DFT results

We ran DFT-HSE06 on orthorhombic GaVO4 (Cmcm, No. 63) and found that its effective mass of electrons is 2.80 m₀.

We ran DFT-HSE06 on B6SbP5 (P31m) and found that its effective mass of electrons is 0.34 m₀.

We ran DFT-HSE06 on rhombohedral RhSc2AlS6 (R-3, No. 148) and found that its effective mass of electrons is 0.97 m₀.

When monoclinic Cs3RbAu2P2 (Pm, No. 6) is calculated with PBEsol+D3(BJ), the effective mass of electrons is 0.29 m₀.